Calculated properties

In0.1875Al0.625Ga0.1875N/Al0.625Ga0.375N on Al0.625Ga0.375N(10−10) was studied in HSE06+SOC, where its conduction band offset of Al₀.₆₂₅Ga₀.₃₇₅N with respect to In₀.₁₈₇₅Al₀.₆₂₅Ga₀.₁₈₇₅N equals 0.614 eV, its calculated band gap E_g of In₀.₁₈₇₅Al₀.₆₂₅Ga₀.₁₈₇₅N equals 3.76 eV and its calculated band gap E_g of Al₀.₆₂₅Ga₀.₃₇₅N equals 4.62 eV. Within HSE06+SOC, the GaN/AlGaN (Al content 50%) heterojunction on a (101̄0) GaN substrate is found to have a conduction band offset of Al₀.₅Ga₀.₅N with respect to GaN of 0.488 eV, a calculated band gap E_g of GaN of 3.22 eV and a calculated band gap E_g of Al₀.₅Ga₀.₅N of 3.98 eV. the Si₀.₆₈₇₅Ge₀.₁₈₇₅Sn₀.₁₂₅/SiGe (Ge content 12.5%) heterojunction on a (001) Si substrate was studied in HSE06+SOC, where its conduction band offset of Si₀.₈₇₅Ge₀.₁₂₅ with respect to Si₀.₆₈₇₅Ge₀.₁₈₇₅Sn₀.₁₂₅ equals 0.00144 eV, its valence band offset of Si₀.₆₈₇₅Ge₀.₁₈₇₅Sn₀.₁₂₅ with respect to Si₀.₈₇₅Ge₀.₁₂₅ equals 0.511 eV, its calculated band gap E_g of Si₀.₆₈₇₅Ge₀.₁₈₇₅Sn₀.₁₂₅ equals 0.510 eV and its calculated band gap E_g of Si₀.₈₇₅Ge₀.₁₂₅ equals 1.02 eV. Within HSE06+SOC, In0.875Ga0.125P/In0.125Ga0.875P on AlAs(001) is found to have a conduction band offset of In₀.₁₂₅Ga₀.₈₇₅P with respect to In₀.₈₇₅Ga₀.₁₂₅P of 0.246 eV, a valence band offset of In₀.₈₇₅Ga₀.₁₂₅P with respect to In₀.₁₂₅Ga₀.₈₇₅P of -0.0304 eV, a calculated band gap E_g of In₀.₈₇₅Ga₀.₁₂₅P of 1.49 eV and a calculated band gap E_g of In₀.₁₂₅Ga₀.₈₇₅P of 1.70 eV. Within HSE06+SOC, GaSb/Zn0.1875Cd0.8125Se on GaSb(110) (remark: this method failed a lab check: barrier for electrons) is found to have a conduction band offset of Zn₀.₁₈₇₅Cd₀.₈₁₂₅Se with respect to GaSb of -0.666 eV. Within HSE06+SOC, InAs0.1875P0.8125/In0.375Al0.625As0.6875Sb0.3125 on InP(001) is found to have a conduction band offset of In₀.₃₇₅Al₀.₆₂₅As₀.₆₈₇₅Sb₀.₃₁₂₅ with respect to InAs₀.₁₈₇₅P₀.₈₁₂₅ of 0.593 eV, a valence band offset of InAs₀.₁₈₇₅P₀.₈₁₂₅ with respect to In₀.₃₇₅Al₀.₆₂₅As₀.₆₈₇₅Sb₀.₃₁₂₅ of -0.429 eV, a calculated band gap E_g of InAs₀.₁₈₇₅P₀.₈₁₂₅ of 1.17 eV and a calculated band gap E_g of In₀.₃₇₅Al₀.₆₂₅As₀.₆₈₇₅Sb₀.₃₁₂₅ of 1.33 eV. the MgSTe (Te content 18.75%)/CdSTe (Te content 12.5%) heterojunction on a (001) InP substrate was studied in HSE06+SOC, where its conduction band offset of CdS₀.₈₇₅Te₀.₁₂₅ with respect to MgS₀.₈₁₂₅Te₀.₁₈₇₅ equals -1.40 eV, its valence band offset of MgS₀.₈₁₂₅Te₀.₁₈₇₅ with respect to CdS₀.₈₇₅Te₀.₁₂₅ equals -0.251 eV, its calculated band gap E_g of MgS₀.₈₁₂₅Te₀.₁₈₇₅ equals 3.28 eV and its calculated band gap E_g of CdS₀.₈₇₅Te₀.₁₂₅ equals 1.63 eV. Si0.53125Ge0.34375Sn0.125/Si0.03125Ge0.96875 on Si0.5Ge0.5(110) was studied in HSE06+SOC, where its conduction band offset of Si₀.₀₃₁₂₅Ge₀.₉₆₈₇₅ with respect to Si₀.₅₃₁₂₅Ge₀.₃₄₃₇₅Sn₀.₁₂₅ equals 0.282 eV, its valence band offset of Si₀.₅₃₁₂₅Ge₀.₃₄₃₇₅Sn₀.₁₂₅ with respect to Si₀.₀₃₁₂₅Ge₀.₉₆₈₇₅ equals -0.210 eV, its calculated band gap E_g of Si₀.₅₃₁₂₅Ge₀.₃₄₃₇₅Sn₀.₁₂₅ equals 0.525 eV and its calculated band gap E_g of Si₀.₀₃₁₂₅Ge₀.₉₆₈₇₅ equals 0.597 eV. BaZr0.25Hf0.75O3/La0.5Bi0.5Ga0.25Lu0.75O3 on BaZr0.25Hf0.75O3(001) was studied in a dielectric-dependent hybrid+SOC (remark: this method failed a lab check: barrier for electrons), where its conduction band offset of La₀.₅Bi₀.₅Ga₀.₂₅Lu₀.₇₅O₃ with respect to BaZr₀.₂₅Hf₀.₇₅O₃ equals -0.514 eV. Within HSE06+SOC, the AlGaN (Al content 56.25%)/GaN heterojunction on a (101̄0) GaN substrate is found to have a conduction band offset of GaN with respect to Al₀.₅₆₂₅Ga₀.₄₃₇₅N of -0.558 eV, a calculated band gap E_g of Al₀.₅₆₂₅Ga₀.₄₃₇₅N of 4.12 eV and a calculated band gap E_g of GaN of 3.22 eV. In0.125Al0.8125Ga0.0625As0.4375P0.5625/In0.25Al0.75As0.5P0.5 on AlAs0.5P0.5(001) was studied in HSE06+SOC, where its conduction band offset of In₀.₂₅Al₀.₇₅As₀.₅P₀.₅ with respect to In₀.₁₂₅Al₀.₈₁₂₅Ga₀.₀₆₂₅As₀.₄₃₇₅P₀.₅₆₂₅ equals 0.0137 eV, its valence band offset of In₀.₁₂₅Al₀.₈₁₂₅Ga₀.₀₆₂₅As₀.₄₃₇₅P₀.₅₆₂₅ with respect to In₀.₂₅Al₀.₇₅As₀.₅P₀.₅ equals -0.117 eV, its calculated band gap E_g of In₀.₁₂₅Al₀.₈₁₂₅Ga₀.₀₆₂₅As₀.₄₃₇₅P₀.₅₆₂₅ equals 2.02 eV and its calculated band gap E_g of In₀.₂₅Al₀.₇₅As₀.₅P₀.₅ equals 1.91 eV. Within HSE06+SOC, the In₀.₃₇₅Al₀.₁₈₇₅Ga₀.₄₃₇₅As/GaAsSb (Sb content 81.25%) heterojunction on a (110) InP substrate is found to have a conduction band offset of GaAs₀.₁₈₇₅Sb₀.₈₁₂₅ with respect to In₀.₃₇₅Al₀.₁₈₇₅Ga₀.₄₃₇₅As of 0.522 eV, a valence band offset of In₀.₃₇₅Al₀.₁₈₇₅Ga₀.₄₃₇₅As with respect to GaAs₀.₁₈₇₅Sb₀.₈₁₂₅ of -0.779 eV, a calculated band gap E_g of In₀.₃₇₅Al₀.₁₈₇₅Ga₀.₄₃₇₅As of 0.883 eV and a calculated band gap E_g of GaAs₀.₁₈₇₅Sb₀.₈₁₂₅ of 0.625 eV.